DFT results

| Crystal | Symmetry | System | Theory | Remark | Result |
|---|---|---|---|---|---|
| AlCuHf7 | Cmmm | - | r2SCAN | - | formation enthalpy -0.1 eV/atom |
| K2Te (110) deposited on LiH (100) | - | - | r2SCAN+rVV10 | - | work of separation W_sep 0.271 J m-2; closest atomic contact across the interface 2.84 Å; interfacial dipole energy -0.422 eV |
| P63/mmc GaS(0001) on R-3c AlF3(0001) | - | - | r2SCAN+rVV10 | - | work of separation W_sep 0.149 J m-2; closest atomic contact across the interface 3.01 Å; interfacial dipole energy -0.0465 eV |
| junction between ZnCdS (Zn content 50%) and SiGe (Ge content 90.625%) on GaAs(110) | - | - | HSE06 with spin–orbit coupling | this method failed a lab check: barrier for electrons | conduction band offset Ec(Si0.09375Ge0.90625) − Ec(Zn0.5Cd0.5S) 0.240 eV |
| U2YC3 | I4/mmm | - | r2SCAN | - | magnetic moment per atom 0.0 μ_B/atom |
| HfCa2GeO6 | P2_1/c | temperature: 300, carriers: electrons, doping: 19 | r2SCAN | - | ratio of the maximum n-type power factor along the best axis to the worst-axis power factor at the same carrier concentration (AMSET, 300 K) 1.2; maximum n-type thermoelectric figure of merit at 300 K for an assumed κL 0.30; deformation potential Ξ of the conduction band 4.2 eV; electronic dielectric constant supplied to AMSET 4.0; static dielectric constant used in AMSET 20.7; effective phonon energy for polar optical scattering 71 meV |
| BeHf3Sc3Ge2 | P-62m | - | PBEsol | - | average volume per atom 19 Å3/atom |
| Zn8TeSe2S5 | P1 | - | DD-r2SCANH with spin-orbit coupling | - | calculated bandgap energy 3.1 eV |
| R-3c Al2O3(01-12) on F-43m CdTe(110) | - | - | r2SCAN+rVV10 with HSE06 band edges | - | valence band offset Ev(Al2O3) − Ev(CdTe) -3.03 eV; conduction band offset Ec(Al2O3) − Ec(CdTe) 3.87 eV |
| Fm-3m KCl(100) on Fm-3m SnTe(100), fit 2 | - | - | r2SCAN+rVV10 | - | work of separation W_sep 0.236 J m-2; closest atomic contact across the interface 3.18 Å; interfacial dipole energy -0.531 eV |
| CaS (100) deposited on AgAuF4 (100) | - | - | r2SCAN+rVV10 | - | work of separation W_sep 0.843 J m-2; closest atomic contact across the interface 2.29 Å; interfacial dipole energy -1.26 eV |
| Fe3Mn2B2 | I4_1/amd | - | r2SCAN | - | magnetic moment per atom 1.7 μ_B/atom |